With derived from AMSET without the carriers' screening of phonons (r2SCAN's bands fitted to HSE06's, with spin-orbit coupling), and from the phonons' Boltzmann equation (r2SCAN+rVV10), we obtain for rhombohedral CdMgTeS in R3m, no. 160 a p-type zT_max at 600 K with κ<sub>lat</sub> extrapolated from 300 K of 0.114.
With derived from AMSET without the carriers' screening of phonons (r2SCAN's bands fitted to HSE06's, with spin-orbit coupling), and from the phonons' Boltzmann equation (r2SCAN), we obtain for hexagonal Sr<sub>3</sub>IrC<sub>3</sub>N<sub>3</sub> in P6<sub>3</sub>/m, no. 176 a p-type zT_max at 600 K with κ<sub>lat</sub> extrapolated from 300 K of 0.111.
Calculations on ordered inverse spinel zinc orthostannate in P4<sub>1</sub>22, no. 91 (temperature: 300) with derived from AMSET without the carriers' screening of phonons (r2SCAN's bands fitted to HSE06's, with spin-orbit coupling), and from the phonons' Boltzmann equation (r2SCAN+rVV10) yield a p-type zT_max at 600 K with κ<sub>lat</sub> extrapolated from 300 K of 0.067.
With derived from AMSET without the carriers' screening of phonons (r2SCAN's bands fitted to HSE06's, with spin-orbit coupling), and from the phonons' Boltzmann equation (r2SCAN), we obtain for rhombohedral GaZnPS in R3m, no. 160 a p-type zT_max at 600 K with κ<sub>lat</sub> extrapolated from 300 K of 0.066.
Calculations on CuBS2 in I-42d with derived from AMSET without the carriers' screening of phonons (r2SCAN's bands fitted to HSE06's, with spin-orbit coupling), and from the phonons' Boltzmann equation (r2SCAN) yield a p-type zT_max at 600 K with κ<sub>lat</sub> extrapolated from 300 K of 0.312.
With derived from AMSET without the carriers' screening of phonons (r2SCAN's bands fitted to HSE06's, with spin-orbit coupling), and from the phonons' Boltzmann equation (r2SCAN+rVV10), we obtain for chalcopyrite magnesium germanium phosphide a p-type zT_max at 600 K with κ<sub>lat</sub> extrapolated from 300 K of 0.102.
Calculations on Ge2SeS in Pmc21 with derived from AMSET without the carriers' screening of phonons (r2SCAN's bands fitted to HSE06's, with spin-orbit coupling), and from the phonons' Boltzmann equation (r2SCAN+rVV10) yield a p-type zT_max at 600 K with κ<sub>lat</sub> extrapolated from 300 K of 0.269.
Calculations on Be2TeSe in I-42d with derived from AMSET without the carriers' screening of phonons (r2SCAN's bands fitted to HSE06's, with spin-orbit coupling), and from the phonons' Boltzmann equation (r2SCAN+rVV10) yield a p-type zT_max at 600 K with κ<sub>lat</sub> extrapolated from 300 K of 0.0465.
With derived from AMSET without the carriers' screening of phonons (r2SCAN's bands fitted to HSE06's, with spin-orbit coupling), and from the phonons' Boltzmann equation (r2SCAN+rVV10), we obtain for orthorhombic ZrGeTe<sub>4</sub> in Cmc2<sub>1</sub>, no. 36 a p-type zT_max at 600 K with κ<sub>lat</sub> extrapolated from 300 K of 0.328.
Calculations on 2H-LiNbSe2 in P63/mmc with derived from AMSET without the carriers' screening of phonons (r2SCAN's bands fitted to HSE06's, with spin-orbit coupling), and from the phonons' Boltzmann equation (r2SCAN+rVV10) yield a p-type zT_max at 600 K with κ<sub>lat</sub> extrapolated from 300 K of 0.179.
With derived from AMSET without the carriers' screening of phonons (r2SCAN's bands fitted to HSE06's, with spin-orbit coupling), and from the phonons' Boltzmann equation (r2SCAN), we obtain for monoclinic Ga<sub>2</sub>Cu<sub>2</sub>Te<sub>3</sub>S in C2, no. 5 a p-type zT_max at 600 K with κ<sub>lat</sub> extrapolated from 300 K of 0.34.
With derived from AMSET without the carriers' screening of phonons (r2SCAN's bands fitted to HSE06's, with spin-orbit coupling), and from the phonons' Boltzmann equation (r2SCAN+rVV10), we obtain for rhombohedral Bi<sub>2</sub>CaTe<sub>4</sub> in R-3m, no. 166 a p-type zT_max at 600 K with κ<sub>lat</sub> extrapolated from 300 K of 0.141.
Calculations on tetragonal SrLi<sub>2</sub>GeTe<sub>4</sub> in I-42m, no. 121 with derived from AMSET without the carriers' screening of phonons (r2SCAN's bands fitted to HSE06's, with spin-orbit coupling), and from the phonons' Boltzmann equation (r2SCAN+rVV10) yield a p-type zT_max at 600 K with κ<sub>lat</sub> extrapolated from 300 K of 0.293.
Calculations on orthorhombic Zn<sub>2</sub>HgTe<sub>3</sub> in Imm2, no. 44 (temperature: 300) with derived from AMSET without the carriers' screening of phonons (r2SCAN's bands fitted to HSE06's, with spin-orbit coupling), and from the phonons' Boltzmann equation (r2SCAN) yield a p-type zT_max at 600 K with κ<sub>lat</sub> extrapolated from 300 K of 0.505.
With derived from AMSET without the carriers' screening of phonons (r2SCAN's bands fitted to HSE06's, with spin-orbit coupling), and from the phonons' Boltzmann equation (r2SCAN+rVV10), we obtain for CsK2Ag3As2 in R-3m a p-type zT_max at 600 K with κ<sub>lat</sub> extrapolated from 300 K of 0.482.
Calculations on tetragonal AlHg<sub>2</sub>CuS<sub>4</sub> in I-4, no. 82 with derived from AMSET without the carriers' screening of phonons (r2SCAN's bands fitted to HSE06's, with spin-orbit coupling), and from the phonons' Boltzmann equation (r2SCAN) yield a p-type zT_max at 600 K with κ<sub>lat</sub> extrapolated from 300 K of 1.047.